DFT results

compound & case & theory & remark & result \\
\hline
bilayer of ZrSSe (Se-Zr-S from the bottom) on HfSe$_{2}$ in AbC CaB stacking & stacking listed bottom to top, anions in uppercase, layers strained to a common in-plane lattice constant & r2SCAN+rVV10 & not checked against measurements & E$_{rel}$ (reference: AbC AbC stacking) 82.60 meV per unit cell; vdW gap d$_{vdW}$ (atomic plane to atomic plane) 3.725 Å; change in electrostatic potential from the bottom vacuum to the top vacuum 48.9 mV \\
upper-layer-shifted HfSSe/ZrS$_{2}$ bilayer, 5/6 of the long diagonal from AbC CaB, with HfSSe on top ordered Se-Hf-S from the bottom & bottom-up stacking notation with anions in capitals, lattice-matched by strain, the AbC AbC registry lies at 1/3 & r2SCAN+rVV10 & not checked against measurements & E$_{rel}$ (reference: AbC AbC stacking) 52.75 meV per unit cell; vdW gap d$_{vdW}$ (atomic plane to atomic plane) 3.437 Å; change in electrostatic potential from the bottom vacuum to the top vacuum 89.8 mV \\
parallel bilayer of CaI2 in AbC CaB stacking & atomic planes listed from the bottom, A/B/C for anions and a/b/c for cations & LDA & not checked against measurements & E$_{rel}$ (reference: AbC AbC stacking) 63.85 meV per unit cell; vdW gap d$_{vdW}$ (atomic plane to atomic plane) 4.048 Å \\
parallel bilayer of CdI2-type ZnI2 in AbC CaB stacking & atomic planes listed from the bottom, A/B/C for anions and a/b/c for cations & r2SCAN+rVV10 & not checked against measurements & E$_{rel}$ (reference: AbC AbC stacking) 66.85 meV per unit cell; vdW gap d$_{vdW}$ (atomic plane to atomic plane) 4.244 Å \\
a bilayer of PtSSe (S-Pt-Se from the bottom) on PtS2 with its upper layer shifted 5/6 of the cell's long diagonal from AbC CaB stacking & sites lettered from the bottom, anions in capitals, strained to a common lattice, AbC AbC is at 1/3 & r2SCAN+rVV10 & not checked against measurements & E$_{rel}$ (reference: AbC AbC stacking) 83.00 meV per unit cell; vdW gap d$_{vdW}$ (atomic plane to atomic plane) 3.396 Å; change in electrostatic potential from the bottom vacuum to the top vacuum 715.7 mV \\
a bilayer of PtSSe (Se-Pt-S from the bottom) on PtSe2 with its upper layer shifted 1/6 of the cell's long diagonal from AbC CaB stacking & sites lettered from the bottom, anions in capitals, strained to a common lattice, AbC AbC is at 1/3 & r2SCAN+rVV10 & not checked against measurements & E$_{rel}$ (reference: AbC AbC stacking) 59.46 meV per unit cell; vdW gap d$_{vdW}$ (atomic plane to atomic plane) 3.527 Å; change in electrostatic potential from the bottom vacuum to the top vacuum -715.4 mV \\
upper-layer-shifted HfSSe/HfS$_{2}$ bilayer, 5/6 of the long diagonal from AbC CaB, with HfSSe on top ordered Se-Hf-S from the bottom & bottom-up stacking notation with anions in capitals, lattice-matched by strain, the AbC AbC registry lies at 1/3 & r2SCAN+rVV10 & not checked against measurements & E$_{rel}$ (reference: AbC AbC stacking) 51.32 meV per unit cell; vdW gap d$_{vdW}$ (atomic plane to atomic plane) 3.454 Å; change in electrostatic potential from the bottom vacuum to the top vacuum 48.1 mV \\
bilayer of SnSSe (S-Sn-Se from the bottom) on HfSe$_{2}$ in AbC CaB stacking & stacking listed bottom to top, anions in uppercase, layers strained to a common in-plane lattice constant & optB86b-vdW & not checked against measurements; sensitive to the choice of valence shells & E$_{rel}$ (reference: AbC AbC stacking) 92.49 meV per unit cell; vdW gap d$_{vdW}$ (atomic plane to atomic plane) 3.640 Å \\
parallel bilayer of MgCl2 on HfS2 with its upper layer shifted 5/12 of the cell's long diagonal from AbC CaB stacking & bottom-up stacking notation with anions in capitals, lattice-matched by strain, the AbC AbC registry lies at 1/3 & r2SCAN+rVV10 & not checked against measurements & E$_{rel}$ (reference: AbC AbC stacking) 7.29 meV per unit cell; vdW gap d$_{vdW}$ (atomic plane to atomic plane) 3.162 Å; change in electrostatic potential from the bottom vacuum to the top vacuum 86.8 mV \\
bilayer of SnSSe (S-Sn-Se from the bottom) on ZrSe$_{2}$ in AbC CaB stacking & stacking listed bottom to top, anions in uppercase, layers strained to a common in-plane lattice constant & optB86b-vdW & not checked against measurements; rough, as the gap is nearly or fully closed; sensitive to the choice of valence shells & E$_{rel}$ (reference: AbC AbC stacking) 97.75 meV per unit cell; vdW gap d$_{vdW}$ (atomic plane to atomic plane) 3.612 Å \\
bilayer of PtSSe (Se-Pt-S from the bottom) on PtSSe (S-Pt-Se from the bottom) with its upper layer shifted 7/12 of the cell's long diagonal from AbC CaB stacking & sites lettered from the bottom, anions upper-case, AbC AbC at 1/3 & r2SCAN+rVV10 & not checked against measurements & E$_{rel}$ (reference: AbC AbC stacking) 9.00 meV per unit cell; vdW gap d$_{vdW}$ (atomic plane to atomic plane) 3.258 Å \\
parallel bilayer of CdI2-type ZnBr2 midway between AbC AbC and AbC BcA stacking & atomic planes listed from the bottom, A/B/C for anions and a/b/c for cations & optB86b-vdW & not checked against measurements; sensitive to the choice of valence shells & E$_{rel}$ (reference: AbC AbC stacking) 12.60 meV per unit cell; vdW gap d$_{vdW}$ (atomic plane to atomic plane) 3.352 Å \\